Simulation summary

Crystal & Space group & Functional & Result \\
\hline
Ni₅Ti & Cmmm, no. 65 & MEAM (force field) & polycrystalline shear modulus in the Voigt-Reuss-Hill approximation 92.09 GPa; VRH Young's modulus 232.7 GPa; Poisson's ratio (Voigt–Reuss–Hill average) 0.264; longitudinal sound velocity v_l (polycrystalline) 5.947 km s⁻¹; aggregate shear-wave velocity V_S 3.370 km s⁻¹; θ_D^el 492.1 K \\
Ni3Al5 & Cmmm & PBEsol & V/N 12.7 Å^3/atom \\